Simulation summary

orthorhombic MgRh₂O₄ (#62) by r²SCAN -> Vzz at the Mg nucleus 1.42 ×10²¹ V/m², asymmetry parameter η of the Mg EFG tensor 0.74, magnitude of CQ(Mg) 6.85 MHz, frequency of the uppermost Mg NQR line 1.89 MHz
monoclinic RbNp₂SbS₈ (#8) by r2SCAN+rVV10 -> Vzz at the Rb nucleus 2.46 ×10²¹ V/m², asymmetry parameter η of the Rb EFG tensor 0.60, magnitude of CQ(Rb) 7.95 MHz, frequency of the uppermost Rb NQR line 4.21 MHz, Vzz at the Sb nucleus -21.8 ×10²¹ V/m², asymmetry parameter η of the Sb EFG tensor 0.68
Tl3Y2SbSe6 (C2/m) by r2SCAN+rVV10 -> Vzz at the Y nucleus 1.30 ×10²¹ V/m², asymmetry parameter η of the Y EFG tensor 0.13, Vzz at the Sb nucleus -3.45 ×10²¹ V/m², asymmetry parameter η of the Sb EFG tensor 0.06, magnitude of CQ(Sb) 45.3 MHz, frequency of the uppermost Sb NQR line 13.6 MHz
orthorhombic Y₄NiIr₃ (#47) by r²SCAN -> Vzz at the Ni nucleus 0.94 ×10²¹ V/m², asymmetry parameter η of the Ni EFG tensor 0.20, magnitude of CQ(Ni) 3.66 MHz, frequency of the uppermost Ni NQR line 1.84 MHz